Computed values

Task: estimate the r2SCAN meta-GGA result for the (1 0 1) surface of Ga₈PdSc₂ (space group #123).
Answer: surface formation energy 1.02 J/m2

Q: What does r2SCAN meta-GGA give for the (101̄2) surface of Co₄FeGa (space group #156)?
A: The surface formation energy is 2.13 J/m2.